ordered InP0.375As0.5Sb0.125 (R3m), neutral phosphorus-site vacancy (site 1 of 3), cell size N_atoms = 48 by HSE06 (remark: doubtful) => net spin moment of the cell 0.069 μB, largest spin moment on one atom 0.043 μB
NbWS2Se2 (P3m1), neutral selenium-site vacancy (site 4 of 4), 48-atom cell, chemical potentials of the pure elements by r2SCAN+rVV10 => defect formation energy 2.22 eV
CaAu2Al (Pnma), aluminum-site zinc, 1/8 substitution by PET-OMat-S (machine-learned potential) => substitution energy 0.43 eV
1T-HfS2 (P-3m1), hafnium-site iridium, 1/9 substitution by PBEsol (remark: doubtful: it includes the strain energy of another functional's geometry) => substitution energy 4.87 eV
Y2ZrSb3 (I4/mmm), antimony-site lead (next to 2 Y and 4 Zr), 1/15 substitution by PBEsol => density of states within about 0.4 eV of the Fermi level 0.367 states/eV per atom
FePt3Ga (C2/c), (100) surface, 8.7 Å thick by PBEsol => net moment 0.72 μB per atom
MoReS3Te (Pm) by rVV10 => lowest optical phonon at the zone centre (negative if imaginary) 85.68 cm⁻¹
MgEr2 (I4/mmm) by r2SCAN => net moment 2.27 μB per atom